First-principles data

cyclo-CH(CH3)CH2CH2CH2CH2 adsorbed on Rh(100) by detailed balance with unit sticking on r2SCAN+rVV10//rev-vdW-DF2 (remark: the same calculation in rev-vdW-DF2 missed its lab check on binding energies) → base-10 logarithm of the desorption rate constant in s⁻¹ at 200 °C 6.1, base-10 logarithm of the desorption rate constant in s⁻¹ at 300 °C 7.9, base-10 logarithm of the desorption rate constant in s⁻¹ at 400 °C 9.1
Al(C2H5)2Cl adspecies on the Al termination of CuAl2(001) (theta phase) by detailed balance with unit sticking on optB88-vdW//rev-vdW-DF2 (remark: the same calculation in rev-vdW-DF2 missed its lab check on binding energies) → base-10 logarithm of the desorption rate constant in s⁻¹ at 200 °C 1.0
ZrF3 adsorbate on D0₂₃-type ZrAl3(110), Al termination by detailed balance with unit sticking on optB88-vdW//rev-vdW-DF2 (remark: the same calculation in rev-vdW-DF2 missed its lab check on binding energies) → base-10 logarithm of the desorption rate constant in s⁻¹ at 200 °C -10.4, base-10 logarithm of the desorption rate constant in s⁻¹ at 300 °C -5.5, base-10 logarithm of the desorption rate constant in s⁻¹ at 400 °C -2.1
NiCp2 adsorbed on Al-terminated Ni2Al3(10-11) by detailed balance with unit sticking on r2SCAN+rVV10//rev-vdW-DF2 (remark: the same calculation in rev-vdW-DF2 missed its lab check on binding energies) → base-10 logarithm of the desorption rate constant in s⁻¹ at 200 °C 1.6, base-10 logarithm of the desorption rate constant in s⁻¹ at 300 °C 4.5, base-10 logarithm of the desorption rate constant in s⁻¹ at 400 °C 6.5
CO adsorbed on a Si-terminated ZrSi2(021) slab (axes c < a < b) by detailed balance with unit sticking on optB88-vdW//rev-vdW-DF2 (remark: the same calculation in rev-vdW-DF2 missed its lab check on binding energies) → base-10 logarithm of the desorption rate constant in s⁻¹ at 200 °C 4.4, base-10 logarithm of the desorption rate constant in s⁻¹ at 300 °C 6.3, base-10 logarithm of the desorption rate constant in s⁻¹ at 400 °C 7.7
Al(CH3)2Cp adsorbed on Al-terminated NiAl(100) by detailed balance with unit sticking on r2SCAN+rVV10//rev-vdW-DF2 (remark: the same calculation in rev-vdW-DF2 missed its lab check on binding energies; an adsorbate's ring lies on the surface, and has nearly left its metal) → base-10 logarithm of the desorption rate constant in s⁻¹ at 200 °C -9.8, base-10 logarithm of the desorption rate constant in s⁻¹ at 300 °C -4.6, base-10 logarithm of the desorption rate constant in s⁻¹ at 400 °C -0.9
Al(N(CH3)2)Cl2 adsorbed on Al/Cu-terminated η2-CuAl(001) (axes b < c < a) by detailed balance with unit sticking on r2SCAN+rVV10//rev-vdW-DF2 (remark: the same calculation in rev-vdW-DF2 missed its lab check on binding energies) → base-10 logarithm of the desorption rate constant in s⁻¹ at 200 °C -11.5, base-10 logarithm of the desorption rate constant in s⁻¹ at 300 °C -6.3, base-10 logarithm of the desorption rate constant in s⁻¹ at 400 °C -2.7
cyclo[C(CH2)CHCHCHCH] adsorbed on Hf/N-terminated HfN(100) by detailed balance with unit sticking on rev-vdW-DF2 (remark: this method missed its lab check on binding energies) → base-10 logarithm of the desorption rate constant in s⁻¹ at 200 °C -17.0, base-10 logarithm of the desorption rate constant in s⁻¹ at 300 °C -11.0, base-10 logarithm of the desorption rate constant in s⁻¹ at 400 °C -6.8
SiCl3CH3 on (131)-oriented C54 TiSi2 with a mixed Si/Ti terminating layer (crystal axes chosen so that a < b < c) by detailed balance with unit sticking on r2SCAN+rVV10//rev-vdW-DF2 (remark: the same calculation in rev-vdW-DF2 missed its lab check on binding energies) → base-10 logarithm of the desorption rate constant in s⁻¹ at 200 °C 6.2, base-10 logarithm of the desorption rate constant in s⁻¹ at 300 °C 7.9, base-10 logarithm of the desorption rate constant in s⁻¹ at 400 °C 9.0
adsorbed AlF3 on Al/Ru-terminated RuAl(110) by detailed balance with unit sticking on RPBE//rev-vdW-DF2 (remark: the same calculation in rev-vdW-DF2 missed its lab check on binding energies) → base-10 logarithm of the desorption rate constant in s⁻¹ at 200 °C 6.8, base-10 logarithm of the desorption rate constant in s⁻¹ at 300 °C 8.4, base-10 logarithm of the desorption rate constant in s⁻¹ at 400 °C 9.5
adsorbed CH2CNH on Co/Si-terminated CoSi2(110) by detailed balance with unit sticking on rev-vdW-DF2 (remark: this method missed its lab check on binding energies) → base-10 logarithm of the desorption rate constant in s⁻¹ at 200 °C -6.3, base-10 logarithm of the desorption rate constant in s⁻¹ at 300 °C -2.0, base-10 logarithm of the desorption rate constant in s⁻¹ at 400 °C 1.0
cyclo-CH(CH3)CH2CH2CH2CH2 adsorbed on Ir(100) by detailed balance with unit sticking on r2SCAN+rVV10//rev-vdW-DF2 (remark: the same calculation in rev-vdW-DF2 missed its lab check on binding energies) → base-10 logarithm of the desorption rate constant in s⁻¹ at 200 °C 5.6, base-10 logarithm of the desorption rate constant in s⁻¹ at 300 °C 7.5, base-10 logarithm of the desorption rate constant in s⁻¹ at 400 °C 8.8